With AM05, we obtain for a neutral Kr interstitial in TaNbP2 (space group Cm) (36-atom cell) a calculated gap between filled and empty levels of 0.000 eV.
With LDA, we obtain for RbLaF4(11-20) (space group R-3m) (slab thickness = 6.2 Å) a mean distance to the nearest neighbour of 2.354 Å, a distance between the film's outermost nuclei of 4.615 Å and a shortest distance between two atoms of 2.223 Å.
Calculations on a (10-10) film of BP (about 8 Å thick, with In for the outermost B) with PBE yield a density of states within about 0.2 eV of the Fermi level of 0.371 states/eV per atom.
With PBEsol, we obtain for a (001) film of FeCo2 (about 8 Å thick ({0001} on the underlying hexagonal axes), with Mn for the outermost Fe) a work function of 4.94 eV.
Calculations on ordered Sn0.25Ge0.75(11-20) (space group R3m) (6.4 Å film with H-terminated surfaces) with PBE yield a surface energy relative to the bulk and H2 molecules of 0.328 J/m².
Calculations on LiC(010) (space group Immm) (slab thickness = 4.8 Å) with PBEsol yield an electron affinity of 2.58 eV.
With HSE06@PBE, we obtain for the (11-20) surface of Al2O3 (space group R3m) (4.5 Å film) an electron affinity of 3.12 eV. Measurements on Al2O3 (phase not stated) find an electron affinity of 1.35 eV.
With PBE, we obtain for the (110) surface of B2 TiRu (space group Pm-3m) (10.9 Å film) a surface energy of 2.53 J/m².
With PBE+D3(BJ), we obtain for CuPt-ordered In2SbAs (space group R3m) (remark: doubtful: it includes the strain energy of another functional's geometry) a formation energy of -0.09 eV per atom.
Calculations on RbLiO(11-20) (space group P6_3/mmc) (slab thickness = 6.8 Å) with PBE+D3(BJ) (remark: doubtful: it includes the strain energy of another functional's geometry) yield a surface energy of 0.69 J/m².
Calculations on a slab cut parallel to the (111) plane of Ag (t ≈ 12 Å, outermost Ag atoms replaced with Al) with r²SCAN yield a work function of 4.25 eV.
With PET-OMat-S (machine-learned potential), we obtain for ordered CdS0.6Se0.2Te0.2(11-20) (space group R3m) (slab thickness = 8.5 Å) a surface energy of 0.24 J/m².